Computed values

HSE06 run on 3C-SiC (No. 216), O replacing C, 3C polytype, charge +1, spin 1/2, about Td symmetry, nucleus: C with 4 Si at 1.89 Å, 5.53 Å from the atom with the most spin, mean of 8 alike (remark: the cell is far too small for this state) finished: principal ¹³C hyperfine value (smallest in size) = 13.4 MHz, principal ¹³C hyperfine value (middle in size) = 13.4 MHz, principal ¹³C hyperfine value (largest in size) = 13.4 MHz, core-polarization part of the isotropic ¹³C hyperfine coupling = 0.41 MHz